{"compound": "double perovskite Ba2TbOsO6", "method": "r2SCAN", "remark": "4f levels left out", "hull distance [meV atom⁻¹]": 0.0, "density ρ [g/cc]": 8.08, "net magnetic moment excluding 4f moments [μB per formula unit]": 0.00, "formation energy with SOC [eV/atom]": -2.764}